formula; space group; case; functional; remark; result
Mg2Sn3O8; C2/m; -; DFT (PBEsol); -; mean electron mass 0.29 m_e
Sr2NiCu3Si2; P3m1; neutral Si-on-Cu antisite (site 1 of 3), 32-atom cell; HSE12; -; density of states within about 0.4 eV of the Fermi level 0.288 states/eV per atom
CoHfRhSc(110) slab; #216; 11.2 Å film; HISS; -; net moment 0.1 μB/atom
AuCsSe2Zn; #12; neutral vacant Zn site, 30-atom cell; hybrid DFT (HSE06); -; "calculated widest gap near the Fermi level 2.427 eV; calculated gap between filled and empty levels 0.054 eV; net spin moment of the cell 2 μB; largest spin moment on one atom 0.255 μB"
TaRuGe; P-6m2; (11-20) surface, 6.4 Å film; r2SCAN+rVV10; -; work function 4.6 eV
Zr4MoIr3; I4/mmm; neutral Zr vacancy, 32-atom cell; HSE12s; -; density of states within about 0.4 eV of the Fermi level 0.326 states/eV per atom
Zn2GaPN4; Pmn21; -; PET-OMAD-S+D3(BJ) (machine-learned potential); -; energy of formation -0.6 eV/atom
Pd4Ti4Zn; #139; neutral vacant Pd site, 27-atom cell, from the pure elements; vdW-DF2; doubtful: it includes the strain energy of another functional's geometry; defect formation energy 1.2 eV
Bi2S6Sr; #162; -; DFT (PBEsol); -; volume 27 Å³/atom
NaO7P2Y; #4; Zn on the Na site, 1 in 4; hybrid DFT (HSE06); -; "calculated widest gap near the Fermi level 3.365 eV; calculated gap between filled and empty levels 1.841 eV; net spin moment of the cell 1 μB; largest spin moment on one atom 0.318 μB"
NiPtScSn; #216; neutral vacant Sn site, 32-atom cell, from the pure elements; DFT (PBEsol); -; defect formation energy 2.8 eV
kyanite (Al2SiO5); P-1; Au substituting for Al (site 4 of 4), 1 in 8; r2SCAN+rVV10; -; "net spin moment of the cell 2 μB; largest spin moment on one atom 0.972 μB"
IrKS2(11-20) slab; #166; 3.7 Å film; r2SCAN+D3(BJ); -; surface energy 0.9 J/m2
PtS; #84; Ca on the Pt site (site 3 of 3), 12.5% Ca; hybrid DFT (HSE06); -; "lattice constant c 6.745 Å; mean distance from the doped site to its 4 nearest neighbours 2.676 Å; change in volume per atom 6.226 %"
PtRhRu2; #99; -; DFT (r2SCAN); -; density of states within about 0.4 eV of the Fermi level 1.043 states/eV per atom
CdPb2S6Sn3; #2; In on the Cd site, 1 in 4; DFT (r2SCAN); -; "calculated widest gap near the Fermi level 0.218 eV; calculated gap between filled and empty levels 0.000 eV"
ordered Hf0.5Zr0.5B2(11-20) slab; #191; 6.3 Å film; optB88-vdW; doubtful: it includes the strain energy of another functional's geometry; surface energy 3.7 J/m2
Pt2SSe2Te; #4; sheet, 1 layer; rev-vdW-DF2; doubtful; mean electron mass 0.64 m_e
NbS8SnTi2; #5; -; DFT (LDA); -; density of states within about 0.4 eV of the Fermi level 0.335 states/eV per atom
Al2FeMgRh4; #123; Si on the Al site (site 1 of 2), 1 in 8; DFT (PBEsol); -; "density of states within about 0.4 eV of the Fermi level 0.392 states/eV per atom; spin polarisation near the Fermi level -41.77 %; net spin moment of the cell 17.47 μB; largest spin moment on one atom 3.200 μB"
Pd2Zn5; #127; -; DFT (PBEsol); -; volume 15 Å³/atom
Bi3O16SbV4; #3; -; hybrid DFT (HSE06); -; calculated band gap 3.2 eV
FK2N2(010) slab; #12; 3.8 Å film; BLYP; -; density of states within about 0.2 eV of the Fermi level 1.002 states/eV per atom
AlAuTa2(110) slab; #123; 8.1 Å film; r2SCAN+rVV10; -; work function 4.1 eV
Au2BaMgZn2(10-10) slab; #164; 3.9 Å film; DFT (PBEsol); doubtful; density of states within about 0.2 eV of the Fermi level 0.345 states/eV per atom
CuGaPd6; #123; neutral interstitial C atom, 32-atom cell, from the pure elements; hybrid DFT (HSE06); doubtful: it includes the strain energy of another functional's geometry; defect formation energy 1.6 eV
CoSn2; #140; -; DFT (LDA); -; density of states within about 0.4 eV of the Fermi level 0.609 states/eV per atom
Cd2HgC3N6; C2/m; -; PET-OMat-S (machine-learned potential); -; highest zone-centre vibration of the computed cell 1997 cm⁻¹
elpasolite F6NaRb2V; -; neutral native Na interstitial, 30-atom cell; DFT (PBEsol); -; largest shift of a host atom 0.575 Å
AgAu4Bi2In3; #156; -; DFT (PBEsol); -; density of states within about 0.4 eV of the Fermi level 0.386 states/eV per atom
Ba2MgP2; #36; -; r2SCAN+SOC; -; mean electron mass 0.46 m_e
TiPtSTe3; P3m1; -; r2SCAN+D3(BJ); -; "density of states within about 0.4 eV of the Fermi level 0.526 states/eV per atom; spin polarisation near the Fermi level 29.09 %; largest spin moment on one atom 0.224 μB"